Computed values

crystal  space group  case  theory  theoretical minimum vertical band gap [eV]
BaPb2Sn3O9  P4/mmm  +4.5% uniaxial strain along [110]  PBEsol  1.257